r²SCAN+rVV10 gives Br2Cl4Tl2Zr (C2/m) a volume of 28.8 Å³/atom. r²SCAN+rVV10 gives AsCsLiNa (P21/m) a volume of 29.5 Å³/atom.